Computed values

Q: What does optB88-vdW give for Ca2AsBr [P3m1] (on the lattice of Cd2AsBr) (remark: without LO-TO splitting)?
A: The ω_max(Γ) is 287 cm^-1.

Experiment gives Se (P3121) a shear modulus of 6.6 GPa (trigonal gray, polycrystal), a Young's modulus of 23.4 GPa (hexagonal, isotropic average from single-crystal elastic constants, ultrasonics), a C11 of 18.6 GPa (trigonal, single crystal, 298 K), a C12 of 7.1 GPa (hexagonal, single crystal, 300 K) and a C13 of 25.2 GPa (trigonal, single crystal, 298 K).
Task: estimate the optB88-vdW result for trigonal Se [P3_121, trigonal] (remark: doubtful: it relaxed to a cell whose proportions differ from the given one's by over 8%).
Answer: Voigt–Reuss–Hill shear modulus 14.93 GPa, Young's modulus E in the Hill approximation 37.19 GPa, c11 30.15 GPa, c12 9.78 GPa and c13 23.39 GPa

Task: estimate the PBE+D3(BJ) result for trigonal Te [P3_221, trigonal] (ε_[0001] = +1.2%, uniaxial).
Answer: lowest optical-branch frequency at the BZ center (negative for an imaginary mode) 79.89 cm^-1

Task: estimate the PET-OMat-S (machine-learned potential) result for LiLaPbP2 [Pmmm, orthorhombic] (-1.5% (001) biaxial strain).
Answer: V/N 21.8 Å³/atom